r2SCAN+rVV10 run on (-111) facet of monoclinic HfO2 hydroxylated to 2.3 terminal and 2.3 bridging OH sites per nm², band of the torsion of CH3 bonded to N (mixed with the torsion of CH3 bonded to Si; the lower in wavenumber of 2 such; one mode per cell) at the reacting site after the step O-H* + SiMe2(NMe2)2 → O-SiMe2(NMe2)* + HNMe2, in-plane cell area of 1.3 nm² (remark: the product may have lower forms) finished: proportion of the band due to the named motion = 41 %
r2SCAN+rVV10 run on Q³ α-cristobalite SiO2(101) surface (4.9 SiOH nm⁻²), band of the bend of OH bonded to Si (mixed with the Si-O stretch of OH bonded to Si; the lower in wavenumber of 2 such; one mode per cell) at the reacting site before the step O-H* + HfCl4 → O-HfCl3* + HCl, in-plane cell area of 1.6 nm² finished: proportion of the band due to the named motion = 71 %
r2SCAN+rVV10 run on dimerized Si(100) slab (2×1 reconstruction, one terminal H per dimer atom), band of the Si-Si stretch of Si bonded to three C and Si (mixed with the motion of the slab's own bonds; one mode per cell) at the reacting site after the step Si-H* + SiMe3(NMe2) → Si-SiMe3* + HNMe2, in-plane cell area of 1.2 nm² (remark: the product may have lower forms; less sure, as it couples to atoms that were held) finished: proportion of the band due to the named motion = 60 %
r2SCAN+rVV10 run on clean (0001) face of α-phase Al2O3, band of the Si-O stretch of O bonded to three Al and Si (mixed with the skeletal bend at Al bonded to six O; symmetric Al-O stretch of O bonded to three Al and Si; one mode per cell) at the reacting site after the step SiMe3(NMe2) → SiMe3* + NMe2*, in-plane cell area of 1.4 nm² (remark: the product may have lower forms; less sure, as it couples to atoms that were held) finished: proportion of the band due to the named motion = 32 %
r2SCAN+rVV10 run on adsorbate-free Ru(0001), band of the twist of CH2 bonded to C and S (mixed with the rock of CH3 bonded to C; one mode per cell) at the reacting site after the step EtSH → SEt* + H* (EtSH dissociates at a bond to H), in-plane cell area of 1.0 nm² (remark: the product may have lower forms) finished: proportion of the band due to the named motion = 51 %